Compound; Space group; System; Theory; Remark; Result
cubic gallium monophosphide; F-43m; recoiling Ga atom, bonded to 4 P, 144-atom cell at 0 K, kicked about 3° off [100], 53° from pointing at a bonded neighbour, on a line that passes 1.8 Å from the P atom 4.2 Å ahead; r2SCAN molecular dynamics; not checked against measurements; "stored energy of the relaxed damage for a recoil energy of 18.8 eV 6.95 eV; stored energy of the relaxed damage for a recoil energy of 20.6 eV 6.95 eV"
first transition state in the aqueous oxidation of the Si-H bond of SiH(SiH3)2-H (a cluster model of silicon) by HO2⁻; -; "6 further explicit waters, etchant at 1 mol/L, multistep oxidation; at this point: Si-O forms"; B3LYP-D4/C-PCM; -; "length of the Si–H bond to the leaving group 1.489 Å; modulus of the imaginary frequency ω_i 56 cm-1; length of the partially formed Si-O bond 2.310 Å; entering group–reaction centre–leaving group angle 76 deg"
a-InGaZnO (In:Ga:Zn = 4:2:3); -; "O atom (bonded to 3 In and 1 Zn; 2.51 Å from the defect) at an O vacancy holding two H (charge 0; as two H on metals; the missing O was bonded to 1 In, 1 Ga and 2 Zn; nearest metals Ga at 1.6 Å, Zn at 1.9 Å, In at 2.5 Å, Zn at 2.7 Å and Zn at 3.4 Å)"; r2SCAN; "not checked against measurements; a learned potential made the glass; with the core hole its sign may differ"; "initial-state chemical shift of the O 1s binding energy from its mean in the defect-free film 0.38 eV; change in the atom's initial-state O 1s binding energy on introducing the defect -0.13 eV"
dangling bond of As3≡Ga• type near the In0.5Ga0.5As(110)/Al2O3 interface; -; 1.2 Å into the In0.5Ga0.5As from interface 1, the upper (110) face of In0.5Ga0.5As against Al2O3, total charge 0, reaction: Ga• + H2O → Ga-OH + H; r2SCAN + transition-state theory with a kT/h prefactor; "one path at one site in one model; the released atom ends up bonded, not free; a carrier stays in the bands, so the reacting atoms have another charge; not checked against measurements"; "log10 k_r (s⁻¹, ZPE-corrected, T = 125 °C) 0.3; log10 k_r (s⁻¹, ZPE-corrected, T = 400 °C) 5.7"
hydroxylated β-Ga2O3(010) (5.8 terminal + 5.8 bridging OH per nm²) with adsorbed F2; -; coverage 0.73 per nm², reacted: split into OHF (with OH from the surface, unbound) and F (on Ga), 1 F-F bond opened; rev-vdW-DF2//r2SCAN+rVV10; "not checked against measurements; other products may be lower"; reactive adsorption energy E_ads vs. gas-phase adsorbate (more negative = stronger binding) -2.31 eV
a-InGaZnO (In:Ga:Zn = 1:4:1); -; "O atom (of a hydroxyl; neighbours Ga at 1.92 Å (which has 5 O), Zn at 2.17 Å (5 O), Zn at 2.31 Å (5 O); H at 0.984 Å; 0.98 Å from the defect) at interstitial H (charge -1; as a hydroxyl; nearest metals Ga at 2.5 Å, Zn at 2.5 Å, Ga at 2.5 Å, Ga at 2.5 Å and Ga at 2.7 Å)"; HSE06 on r2SCAN geometries; "such values missed their lab check; a learned potential made the glass; metals trap two of the electrons, and in HSE06 such forms are almost never as stable as charge +1; includes a lasting rearrangement of the glass"; "¹⁷O quadrupole coupling C_Q (eQV_zz/h) -3.84 MHz; η_Q 0.77"
tetragonal titanium monoaluminide; P4/mmm; L10 structure, in uniaxial strain normal to (100), lateral lattice held; r2SCAN; "not checked against measurements; run without spin, though a magnetic state lies lower at the highest stress; in r2SCAN an instability sets in before the peak"; "uniaxial-strain ideal strength σ_ideal at the first Cauchy stress maximum 24.9 GPa; engineering strain corresponding to the ideal tensile strength 27 %; ideal strength normalized by the longitudinal modulus 0.132"
reaction AlH2Cl* → AlHCl* + H* on η2-CuAl(001); -; -; non-spin-polarized r2SCAN+rVV10//rev-vdW-DF2 in VASP; "the same calculation in rev-vdW-DF2 missed its lab check; these minima needn't be the lowest"; "E_a,fwd (from the adjacent pre-TS minimum) 0.196 eV; reverse activation energy relative to the adjacent product-side local minimum 0.088 eV"
monoclinic BiSbTe3; P2/m; strontium incorporated on the bismuth sublattice (Sr_Bi), an ordered alloy, with the pure elements as reservoirs; rev-vdW-DF2 with HSE06 band edges; "an unsure finite-size correction; not checked against measurements"; "formation energy with the Fermi level at midgap -2.58 eV; lowest-formation-energy charge state at midgap -1 e"
ZnEt2 adsorbed on bare tetragonal W2N(001), of the β-Mo2N type; -; coverage 0.68 per nm², reacted: split into Zn (on W) and 2 × C2H5 (on W), 2 Zn-C bonds opened; vdW-DF2; "the same calculation in r2SCAN+rVV10 missed its lab check; the surface is metastable, as it has a lower form; other products may be lower"; reactive adsorption energy E_ads vs. gas-phase adsorbate (more negative = stronger binding) -2.58 eV
a-InGaZnO (In:Ga:Zn = 4:1:1); -; O atom (neighbours Ga at 1.94 Å (which has 5 O), In at 2.11 Å (5 O), In at 2.13 Å (5 O)), defect-free, quenched sample 5, 1 eV broadening, energy scale calibrated to ZnO's measured peak; r2SCAN with a full core hole; "such values missed their lab check; a learned potential made the glass"; "photon energy at which the O K-edge absorption cross section first reaches 0.25 Mb 531.03 eV; spectral centroid E_c of the oxygen K-edge absorption in the range 528 to 548 eV 538.51 eV; E_peak (O K-edge XAS, peak 1 of 5) 532.0 eV; energy of the 2nd of 5 peaks in the O K-edge XANES 533.9 eV; hν at O K-edge XAS peak 3 of 5 535.7 eV; 4th peak energy in O K-XANES (of 5 peaks) 539.2 eV"
GaN (P63mc) with Mn on 2.78% of the Ga sites (1.2×10²¹ cm⁻³); -; periodic array of neutral dopants, at the undoped r2SCAN lattice, site symmetry 3m, no spin-orbit coupling; HSE06 on r2SCAN geometries; not checked against measurements; "energy shift on doping of the lowest component of the split valence band maximum in the majority-spin channel -0.111 eV; spectral weight (SW) of the lowest-energy majority-spin level arising from VBM splitting 79 %; ΔE_VBM (doped − undoped, 2nd-lowest sublevel, maj. spin) 1.435 eV; VBM spectral weight in the second lowest of its split levels (majority spin) 17 %"
monoclinic HfO2; P21/c; In on Hf's site next to Zr on Hf's site, charge +1, spin 1, about C1 symmetry, nucleus: O with 2 Hf at 2.07 to 2.10 Å and 1 In at 2.08 Å, 2.77 Å from the atom with the most spin; DD-PBE0 on HSE06 geometries; -; "¹⁷O A_iso -6.66 MHz; anisotropic ¹⁷O hyperfine coupling constant b (A∥ = a + 2b) 3.30 MHz; nuclear quadrupole coupling constant of ¹⁷O -2.82 MHz; Voronoi spin population of the atom 0.073 electrons"
β-trisilicon tetranitride; -; silicon-on-nitrogen antisite defect next to titanium incorporated on the silicon sublattice (Si_N–Ti_Si), charge +1, on the N site with 3 Si at 1.73 Å, atom: Si with 1 N at 2.02 Å, 2 Si at 2.21 Å and 1 Ti at 2.43 Å, part of the defect; PBEsol ΔSCF on r2SCAN geometries; "such values missed their lab check; the frozen core may make Si's shifts 10 to 20% too large"; Si 2p BE shift vs. pristine crystal -2.12 eV
(101) surface of α-cristobalite SiO2 with 4.9 Q³ silanols/nm²; -; "band of the symmetric Zr-C stretch of CH bonded to two C and Zr (mixed with the skeletal bend at Zr bonded to five C, two N and O; one mode per cell) at the reacting site after the step O-SiMe3* + ZrCp(NMe2)3 → O-Zr(C5H5)(NMe2)2* + SiMe3(NMe2) (earlier: SiMe3(NMe2) binds at O-H and loses NMe2 as HNMe2), 1.6 nm² cell"; rev-vdW-DF2; "not checked against measurements; the product may have lower forms; less sure, as it couples to atoms that were held"; surface-normal component of the infrared intensity per cell 2.5 km/mol
free-standing (001) slab of monoclinic (P21/c) ZrO2 with 6 cation layers; -; 2×1 cell, bare, doped with 1 Sr for Zr and 1 O vacancy per 54 Å² cell, dopants in the middle layers; r2SCAN+rVV10; "not checked against measurements; the doped film is only metastable"; "mean change on doping in the bond vectors of cation layer 1, counted from the surface, mean of both faces 0.15 Å; mean change on doping in the bond vectors of cation layer 2, counted from the surface, mean of both faces 0.29 Å; mean change on doping in the bond vectors of cation layer 3, counted from the surface, mean of both faces 0.48 Å"